When NaYIn2Cl6 [R3] (on the lattice of NaScIn2Cl6) is calculated with HSE06 hybrid DFT, the calculated smallest direct gap is 4.527 eV.

We ran HSE06 hybrid DFT on KCdClBr2 [P2_1/m] (on the lattice of RbCdClBr2) and found that its calculated smallest direct gap is 4.238 eV.

We ran HSE06 hybrid DFT on MgSiO3 [R-3] (on the lattice of MgGeO3) and found that its calculated smallest direct gap is 6.538 eV. Experiment gives unstrained MgSiO3 (enstatite, Pbca) a band gap of 8.8 eV (300 K, normal-incidence specular reflectance).

When Zr2GeTiO8 [I-4] (on the lattice of Zr2GeSiO8) is calculated with HSE06 hybrid DFT, the calculated smallest direct gap is 5.357 eV.